DFT results

Crystal; Space group; System; Functional; Remark; Result
Co₂FeLa₄MnSi₄; I4̄2m; -; r²SCAN; -; electronic density of states near the Fermi level (within about 0.4 eV) 0.637 states/eV per atom
GeSiO4; Pmn21; (010) surface, 8.7 Å film; rev-vdW-DF2; doubtful: it includes the strain energy of another functional's geometry; specific surface energy 1.00 J m-2
Cd₂ClI₃; -; isolated sheet; r²SCAN; -; ionisation energy 6.67 eV
S₃Te₂Zn₅; C2; (100) surface, 13.4 Å film; r²SCAN; -; conduction band minimum below the vacuum level 4.04 eV
B20 AlPt; P2₁3; (001) surface, 9.7 Å film; PW91; doubtful: it includes the strain energy of another functional's geometry; specific surface energy 1.35 J m-2
BiBr₄I₂In; P1; isolated sheet, 3 layers; PBE0@PBE; -; calculated energy band gap 3.58 eV
HfZrNb2O8; I-42m; -; GGA-PBE; doubtful; electronic density of states near the Fermi level (within about 0.4 eV) 0.512 states/eV per atom
Cd4S3Te; Pmm2; -; LDA; -; electron effective mass 0.07 m0